monoclinic HfO2 (space group P21/c), W on Hf's site next to interstitial O, charge -1, spin 1/2, about C1 symmetry, nucleus: Hf with 7 O at 2.03 to 2.32 Å, 3.4 Å from the atom with the most spin, mean of 2 alike by PBEsol on HSE06 geometries → atomic spin population (Voronoi partitioning) 0.003 electrons